Calculated properties

Formula & Space group & Theory & Result \\
\hline
D022 VNi$_{3}$ & - & DFT (PBEsol) & density of states within about 0.2 eV of the Fermi level 0.663 states/eV per atom; mean Fermi velocity 2.733 10⁵ m/s \\
Hf$_{3}$Ti$_{4}$N$_{7}$ & Immm, #71 & r2SCAN meta-GGA & density of states within about 0.4 eV of the Fermi level 0.371 states/eV per atom \\